First-principles data

With r²SCAN, we obtain for F at the Σ13 (31$\bar{4}$0) symmetric tilt grain boundary about [0001] in hcp Ru (lowest-energy site, one solute atom per 0.83 nm²) a distance from the F solute to the nearest Ru atom of 2.14 Å, a q$_{Bader}$ of the F solute of -0.70 e, a m$_{Hirshfeld}$ of the F solute of 0.00 μB and a Voronoi polyhedral volume of the F solute atom of 15.2 Å³.